With PET-MAD, on structures that it relaxed and DFT didn't, we obtain for a (0001) slab of trigonal Rh2AlGe2 in P-3m1 (remark: on (0001), next to Rh) a MLIP energy of adjacent coadsorbed H2 fragments (MLIP-relaxed structures) of -0.16 eV.
With PET-MAD, on structures that it relaxed and DFT didn't, we obtain for the (101) surface of FeGa in P4/mmm (remark: on (101), next to Fe) a MLIP energy of adjacent coadsorbed H2 fragments (MLIP-relaxed structures) of -1.14 eV.
Calculations on a (100) slab of perovskite YTiO3 with PET-MAD, on structures that it relaxed and DFT didn't (remark: on (100), next to Ti and Y) yield a MLIP energy of adjacent coadsorbed H2 fragments (MLIP-relaxed structures) of -1.78 eV.